Relaxed structures from a DFT study of a free-standing (112) film of 5 cation layers cut from tetragonal (P42/nmc) ZrO2; indexed on a 3.6 × 3.6 × 5.2 Å cell, bare

They can include metastable forms, forms that only their symmetry keeps from distorting, and reference structures, such as a clean host or a free molecule. Many lattices were held, and may come from another functional. Learned potentials proposed many of the starting structures, and made any amorphous part.

A film (20 O and 10 Zr atoms), relaxed in r2SCAN+rVV10:
30
Lattice="5.0837 0 0 0 7.2749 0 0 0 22.7" pbc="T T F"
O 3.154 5.809 6.986
O 0.733 1.512 7.293
O 3.201 2.357 7.737
Zr 2.205 0.249 7.764
Zr 2.316 4.251 7.842
O 0.906 5.903 7.931
Zr 4.815 2.035 8.96
O 3.669 0.142 9.248
O 0.838 3.73 9.274
O 3.362 4.523 9.533
O 1.156 0.555 9.711
Zr 5.008 5.782 9.661
O 3.72 2.221 10.819
Zr 2.593 0.595 11.217
O 1.285 5.583 11.167
Zr 2.572 3.92 11.485
O 3.887 6.215 11.536
O 1.446 2.296 11.884
O 4.01 3.964 12.99
Zr 0.16 6.012 13.043
O 1.808 7.27 13.169
O 4.334 0.789 13.435
O 1.498 4.377 13.452
Zr 0.353 2.486 13.747
O 4.262 5.89 14.772
Zr 2.853 0.268 14.86
Zr 2.963 4.271 14.937
O 1.968 2.163 14.967
O 4.437 3.011 15.412
O 2.012 5.985 15.714
